Calculated properties

Within rVV10, VPt2S3Se3 (space group No. 156) is found to have a ΔH_f of -0.49 eV atom⁻¹. Pt2AgAu (space group No. 10) was studied in PBEsol, where its ΔH_f equals -0.03 eV atom⁻¹.